Task: estimate the r2SCAN+rVV10 result for an unsupported 6-cation-layer slab model of the rutile (P42/mnm) GeO2 (110) surface (2×1 surface cell, unpassivated surfaces, 2 La_Ge and 1 V_O per 36 Å² supercell, dopants in the first (outermost) cation layer) (remark: not checked against measurements).
Answer: solution energy (taking up hexagonal La2O3 and giving off rutile GeO2) -0.284 eV per La and change in vacuum-level offset upon doping (face nearer the dopants minus far face) -3.55 eV

Task: estimate the rev-vdW-DF2 on r2SCAN+rVV10 geometries result for one NH3 molecule in TiSi2O6 in non-crystalline form (deepest energy well in a single cell, centered 2.3 Å from the closest atom of the undisturbed matrix, with a closest contact of 1.78 Å between H and O) (remark: not checked against measurements; a learned potential made the glass; bonds of the glass change; counted from a lower form of the glass).
Answer: incorporation energy E_inc (free-gas reference, negative means bound) -1.22 eV

Task: estimate the DFT (r2SCAN) result for N bound to the P vacancy in MoP (space group P-6m2, no. 187) (nearest neighbors of N: 6 Mo).
Answer: energy quantum of the softest of the three localised nitrogen vibrations with the host held fixed 22 meV, energy quantum of the second-highest of the three localised nitrogen vibrations with the host held fixed 46 meV and vibrational quantum hν of N in a rigid host (stiffest of three modes) 46 meV

Q: What does DD-PBE0 on HSE06 geometries give for a fluorine-on-oxygen substitution adjacent to a zirconium-on-hafnium substitution in ferroelectric orthorhombic HfO2 (charge 0, spin 1/2, on the O site with 3 Hf at a mean 2.10 Å, about C1 symmetry, nucleus: Hf with 7 O at 2.05 to 2.23 Å, 3.38 Å from the atom with the most spin) (remark: hardly checked against measurements for such a metal; the electron may be partly the host's own; the isotropic part lacks core polarization)?
A: The isotropic component of the ¹⁷⁷Hf hyperfine tensor is 25.4 MHz and the dipolar ¹⁷⁷Hf hyperfine coupling constant T (A∥ = a_iso + 2T) is -0.81 MHz.

Task: estimate the DFT (r2SCAN) result for a Zn atom (bonded to 4 O at 1.88 to 2.08 Å) in amorphous oxide of In and Zn in the atomic ratio 1:5 (defect-free quenched configuration #3) (remark: such values missed their lab check; a learned potential made the glass).
Answer: C_Q(⁶⁷Zn) 48.7 MHz and asymmetry ηQ of the quadrupole coupling tensor 0.47

Q: What does harmonic transition-state theory on optB88-vdW//rev-vdW-DF2 give for the reaction Ir(CH2CHCH2)3* → Ir(CH2CHCH2)2(CH2CHCH)* + H* on Ir(111) precovered with 5.6 NH per nm² (1.61 nm² cell) (remark: the same calculation in rev-vdW-DF2 missed its lab check on clean surfaces' barriers; the layer has a lower arrangement that the search missed; the search may have missed a lower arrangement of the layer; may be too fast, as any rise to the separated fragments isn't counted)?
A: The log10 of the forward rate constant in s⁻¹ at 200 °C is 4.8, the log10 of the forward rate constant in s⁻¹ at 300 °C is 6.2, the log10 of the forward rate constant in s⁻¹ at 400 °C is 7.2 and the log10 of the reactive sticking coefficient at 300 °C, neglecting site blocking by the layer is -3.6.

Q: What does rev-vdW-DF2 give for the reaction AlCl3* → AlCl2* + Cl* on Al/Ni-terminated NiAl(110) precovered with 2.4 acac per nm² (1.64 nm² cell, acac: acetylacetonate) (remark: this method missed its lab check on clean surfaces' barriers; the saddle has no imaginary mode on a rigid slab; the clean surface's cell may differ in width)?
A: The change in transition-state energy from the clean surface, with both energies relative to the gas is -0.22 eV.

Q: What does r2SCAN+rVV10//rev-vdW-DF2 give for Al(C2H5)2Br adsorbate on D0₂₃-type ZrAl3(110), Al termination (remark: the same calculation in rev-vdW-DF2 missed its lab check on binding energies; some starts fell apart, so it may be short-lived)?
A: The harmonic-oscillator adsorption free energy at 10 Pa, 200 °C is -0.45 eV, the harmonic-oscillator adsorption free energy at 10 Pa, 300 °C is -0.17 eV and the harmonic-oscillator adsorption free energy at 10 Pa, 400 °C is 0.10 eV.

Task: estimate the RPBE ΔSCF on r2SCAN+rVV10 geometries result for a C atom (bonded to H, C and N, and to Ni of the surface) of intact adsorbed pyrrole on clean (010) face of orthorhombic NiSi (Pnma, shortest axis b) (adsorption density 0.89 nm⁻²) (remark: not checked against measurements; the thin slab distorts; the surface is metastable, as it has a lower form).
Answer: core-level C 1s binding-energy shift (relative to C bonded to H, N and C in gaseous pyrrole, after adding the adsorbate-free surface's work function) -0.71 eV

Q: What does DD-r2SCAN give for a chlorine-on-carbon substitution adjacent to interstitial hydrogen in 4H-SiC (at a hexagonal (h) C lattice site, total spin moment 0 μB in the 0 charge state and 1 μB in the -1 charge state) (remark: a lower electronic state was found; the carrier changes its orbital on the way; depends on the cell's size; from an extrapolated curve; such barriers missed their lab check, and real ones can be far lower)?
A: The classical barrier to electron trapping by the defect in charge state 0, from configuration-coordinate curves is 0.02 eV.

Q: What does HSE06+D3(BJ) give for an O vacancy near the a-HfO2/monolayer-WS2 interface (1.6 Å deep in the a-HfO2 layer measured from interface 2, bonded to 3 Hf) (remark: one site in one model; the defect moves or rebonds away from this site)?
A: The total spin moment in charge state +2 is 0.00 μ_B and the d_min(Hf–Hf) across the vacancy, q = +2 is 3.10 Å.

Task: estimate the rev-vdW-DF2 result for CH2CH2OH on PF3-precovered Mo(110) (3.6 PF3/nm²) (surface cell area 1.12 nm²).
Answer: shortest C–Mo bond length between adsorbate and surface 2.32 Å, shortest H–Mo bond length between adsorbate and surface 2.12 Å, shortest O–Mo bond length between adsorbate and surface 2.30 Å, longest intra-adsorbate C-H bond length 1.14 Å, length of the C–C bond in the adsorbed state 1.51 Å and adsorbate C–O bond length 1.52 Å